Computed values

formula, space group, case, theory, result
Pb6Sn2Te3SSe4, Cm, -, DFT (PBEsol), mixing enthalpy with respect to R3̄m Pb₃SnS₂Se₂ and R3̄m Pb₃SnTe₂Se₂ 8.555 meV atom⁻¹
tetragonal Cs₂Ca₂PSb, P4mm, -, r2SCAN0, theoretical band gap 3.2 eV
triclinic Mg₂Cd₂AsSe₂I, P1, -, hybrid DFT (HSE06), theoretical band gap 2.1 eV
tetragonal CoPt₄, I4/mmm, "nickel atom occupying a cobalt lattice site, 1 out of 5", PBEsol+DMFT, max. long-lived d moment (PM state) 1.526 μ_B; maximum short-time (τ = 0) d-shell moment 1.911 μ_B